rev-vdW-DF2 with spin-orbit coupling gives a 5-layer stack of BN in Ab Bc Ab Ba Ac stacking (stacking sequence read from the bottom up, capital letters denote anions) (remark: not checked against measurements) a M-point conduction-band minimum (CBM) measured from the upper-surface vacuum level of -1.629 eV, a fraction of the CBM state localized on layer 1 from the bottom of 3 %, a fraction of the CBM state localized on layer 2 from the bottom of 29 %, a fraction of the CBM state localized on layer 3 from the bottom of 33 %, a fraction of the CBM state localized on layer 4 from the bottom of 26 % and a fraction of the CBM state localized on layer 5 from the bottom of 9 %.

r²SCAN+rVV10 predicts that 5-layer MoS2 with AbA BaB AcA BaB AbA stacking (stacking sequence read from the bottom up, capital letters denote anions) (remark: not checked against measurements) has a conduction band edge Ec at 0.53 of the Γ–K distance from the zone center, relative to the vacuum level on the upper side of -4.387 eV, a fraction of the CBM state localized on layer 1 from the bottom of 12 %, a fraction of the CBM state localized on layer 2 from the bottom of 27 %, a fraction of the CBM state localized on layer 3 from the bottom of 22 %, a fraction of the CBM state localized on layer 4 from the bottom of 27 % and a fraction of the CBM state localized on layer 5 from the bottom of 12 %.